PBEsol gives ordered IrAl0.25Ga0.75 in Im-3m a lattice parameter along the a axis of 6.021 Å, a mass density of 15.29 g/cc and a mean nearest-neighbour distance of 2.607 Å.
RPBE predicts that InIrK in F-43m has an average DOS within approximately ±0.2 eV of the Fermi level of 0.808 states/eV per atom and an average Fermi velocity of 3.096 10⁵ m/s.